With rSCAN, we obtain for Ni (Im-3m, No. 229) (remark: doubtful: it includes the strain energy of another functional's geometry) a total energy with respect to the face-centered cubic phase of 121.2 meV per atom.